Simulation summary

intermetallic Hf3In (Pm-3n) by r²SCAN => DOS near EF (about ±0.2 eV) 0.805 states/eV per atom, G_VRH 62.64 GPa, Hill Young's modulus EH 158.6 GPa, elastic stiffness c11 229.9 GPa, elastic stiffness c12 54.63 GPa, elastic stiffness c44 49.90 GPa
intermetallic V6ZnAu (Pm-3) by HSE06 => DOS near EF (about ±0.2 eV) 0.489 states/eV per atom, spin polarization near the Fermi level 27.72 %, maximum local spin moment 0.698 μB
ZrTiAs2 (zirconium titanium arsenide) (P6_3mc) by PBEsol => DOS near EF (about ±0.2 eV) 0.370 states/eV per atom, G_VRH 73.82 GPa, Hill Young's modulus EH 186.1 GPa, elastic stiffness c11 190.6 GPa, elastic stiffness c12 87.36 GPa, elastic stiffness c13 99.39 GPa
Y3RuNi2 (P4/mmm) by PBEsol => DOS near EF (about ±0.2 eV) 0.535 states/eV per atom, G_VRH 43.19 GPa, Hill Young's modulus EH 113.5 GPa, elastic stiffness c11 182.6 GPa, elastic stiffness c12 56.46 GPa, elastic stiffness c13 69.84 GPa
intermetallic VAuGa (P-62m) by HSE06 (remark: not the ground state) => DOS near EF (about ±0.2 eV) 0.306 states/eV per atom, spin polarization near the Fermi level 41.02 %, maximum local spin moment 2.546 μB
In2NAs (P-4m2), biaxial ε∥ = -1.6%, (001) plane by LDA => DOS near EF (about ±0.2 eV) 0.222 states/eV per atom, average Fermi velocity 3.138 10⁵ m/s, strain energy Es 3.581 meV/atom, average in-plane stress (σxx + σyy)/2 (tensile > 0) -1.605 GPa
intermetallic NiCu7 (Fm-3m), in the PdCu7 lattice by LDA => DOS near EF (about ±0.2 eV) 0.338 states/eV per atom, maximum local spin moment 0.000 μB
Zr4AuGaN2 (P-6m2) by LDA => DOS near EF (about ±0.2 eV) 0.512 states/eV per atom
Al5P4Sb (R3m) by PBEsol => DOS near EF (about ±0.2 eV) 0.056 states/eV per atom, G_VRH 37.74 GPa, Hill Young's modulus EH 97.24 GPa, elastic stiffness c11 130.2 GPa, elastic stiffness c12 51.45 GPa, elastic stiffness c13 43.58 GPa
Cu3VS4 (copper vanadium sulfide) (P-43m) by LDA => DOS near EF (about ±0.2 eV) 0.208 states/eV per atom
tetragonal Heusler Rh2FeSb by PBEsol => DOS near EF (about ±0.2 eV) 0.810 states/eV per atom, average Fermi velocity 3.000 10⁵ m/s, spin polarization near the Fermi level -55.76 %, maximum local spin moment 2.871 μB
L12 PtNi3, biaxial ε∥ = -2%, (110) plane by SCAN => DOS near EF (about ±0.2 eV) 0.800 states/eV per atom, average Fermi velocity 3.689 10⁵ m/s, spin polarization near the Fermi level -58.97 %, maximum local spin moment 0.930 μB
Ag3H2F (Immm), at 1.5 GPa by r²SCAN+SOC => DOS near EF (about ±0.2 eV) 0.071 states/eV per atom
intermetallic Pt5Au (P4/mmm) by PBEsol => DOS near EF (about ±0.2 eV) 1.468 states/eV per atom
intermetallic Li3Cu (Fm-3m) by rMS-RPBEl => DOS near EF (about ±0.2 eV) 0.368 states/eV per atom, average Fermi velocity 7.418 10⁵ m/s
HfTaGe (Ima2) by LDA => DOS near EF (about ±0.2 eV) 0.508 states/eV per atom
Sr2N2Cl (C2/c) by PBEsol => DOS near EF (about ±0.2 eV) 0.420 states/eV per atom, G_VRH 25.11 GPa, Hill Young's modulus EH 64.21 GPa, ν_VRH 0.279, longitudinal sound speed in the polycrystalline material 4.456 km/s, speed of sound (shear waves, polycrystal) 2.469 km/s
Tb2O2S (P-3m1) by PBEsol => DOS near EF (about ±0.2 eV) 2.737 states/eV per atom, spin polarization near the Fermi level -100 %, maximum local spin moment 5.833 μB [measured: ordered moment = 8.36 μB (for Tb, 1.5 K)]
Sc2AsTe (P6_3/mmc), under biaxial strain of -3% in the (0001) plane, other dimensions fixed by WC => DOS near EF (about ±0.2 eV) 0.506 states/eV per atom
HfTiTe4 (hafnium titanium telluride) (P2/m), at 3 GPa by r²SCAN+rVV10 => DOS near EF (about ±0.2 eV) 0.325 states/eV per atom
L10 NiPd (P4/mmm) by HSE06 => DOS near EF (about ±0.2 eV) 0.375 states/eV per atom, spin polarization near the Fermi level -51.60 %, elastic stiffness c11 252.0 GPa, elastic stiffness c12 61.39 GPa, elastic stiffness c13 139.4 GPa, elastic stiffness c33 210.5 GPa
Ag2In (Fd-3m) by MS-PBEl => DOS near EF (about ±0.2 eV) 0.331 states/eV per atom
intermetallic AuAg2Zn (P4/mmm) by r²SCAN+SOC => DOS near EF (about ±0.2 eV) 0.272 states/eV per atom
SrCa2CuN (strontium calcium copper nitride) (P4/mmm) by PBEsol => DOS near EF (about ±0.2 eV) 0.576 states/eV per atom, G_VRH 28.71 GPa, Hill Young's modulus EH 71.91 GPa, elastic stiffness c11 105.4 GPa, elastic stiffness c12 23.62 GPa, elastic stiffness c13 22.81 GPa
L12 Pt3Ag, under uniaxial strain of +2% in the [110] direction, other dimensions fixed by MN12-L => DOS near EF (about ±0.2 eV) 0.883 states/eV per atom, average Fermi velocity 4.336 10⁵ m/s
Ga2NP (P3m1), +2.4% biaxial strain in the (10-10) plane, other dimensions held by PBEsol (remark: doubtful: the average over energy may be far from the value at the Fermi level itself, and can even change the other way) => DOS near EF (about ±0.2 eV) 0.091 states/eV per atom
HfMo3C2N2 (P-3m1), in the NbMo3C2N2 lattice by r²SCAN => DOS near EF (about ±0.2 eV) 0.232 states/eV per atom
intermetallic V2MoCr (F-43m), under biaxial strain of +3% in the (001) plane, other dimensions fixed by HSE12s => DOS near EF (about ±0.2 eV) 0.846 states/eV per atom, average Fermi velocity 4.992 10⁵ m/s, strain energy Es 36.92 meV/atom, average in-plane stress (σxx + σyy)/2 (tensile > 0) 14.38 GPa
intermetallic NbRh (P2/m), at 6 GPa by r²SCAN => DOS near EF (about ±0.2 eV) 0.936 states/eV per atom
Ta3RuN4 (tantalum ruthenium nitride) (P-6m2) by r²SCAN => DOS near EF (about ±0.2 eV) 0.459 states/eV per atom
intermetallic AuPdIn2 (Pm) by HSE06 => DOS near EF (about ±0.2 eV) 0.299 states/eV per atom
TaVWRu (P4mm), -1.5% uniaxial strain along [110] by r²SCAN => DOS near EF (about ±0.2 eV) 0.419 states/eV per atom, average Fermi velocity 3.592 10⁵ m/s, strain energy Es 2.852 meV/atom, tension-positive uniaxial stress -4.061 GPa